YPd2Si2 (I4/mmm), r²SCAN geometry / r²SCAN + spin-orbit coupling / product ρλ of resistivity and mean free path (constant mean free path, along a): 15.0 ×10⁻¹⁶ Ω m² / product ρλ of resistivity and mean free path (constant mean free path, along c): 7.64 ×10⁻¹⁶ Ω m² / product ρλ of resistivity and mean free path (constant mean free path, from the conductivity's mean over directions): 11.3 ×10⁻¹⁶ Ω m²
a free-standing (001) film of 6 cation layers cut from polar orthorhombic (Pca21) HfO2, polar axis c, with 1 × (F⁻ added on the positive face and O replaced by F on the negative face) per 26 Å² cell / r²SCAN+rVV10 (remark: not checked against measurements) / change from the bulk in the spacing between cation layers 1 and 2 (counted from the polarization's positive face): -5.5 % / change from the bulk in the spacing between cation layers 2 and 3 (counted from the polarization's positive face): -0.7 % / change from the bulk in the spacing between cation layers 3 and 4 (counted from the polarization's positive face): -0.6 % / change from the bulk in the spacing between cation layers 4 and 5 (counted from the polarization's positive face): 0.4 % / change from the bulk in the spacing between cation layers 5 and 6 (counted from the polarization's positive face): -1.0 %